Calculated properties

non-crystalline In–Ga–Zn oxide with [In]:[Ga]:[Zn] = 2:3:1, O atom (bonded to 3 Ga; 2.86 Å from the defect) at an O vacancy holding one H (charge -1; as H on metal; the missing O was bonded to 1 In and 2 Ga; nearest metals Ga at 1.7 Å, In at 1.8 Å, Ga at 2.1 Å, Ga at 3.0 Å and Ga at 3.5 Å)
functional: LAK on r²SCAN geometries
remark: such values missed their lab check; a learned potential made the glass; the structure isn't a minimum in HSE06; metals trap two of the electrons, and in HSE06 such forms are almost never as stable as charge +1; includes a lasting rearrangement of the glass
¹⁷O quadrupole coupling C_Q (eQV_zz/h): 5.01 MHz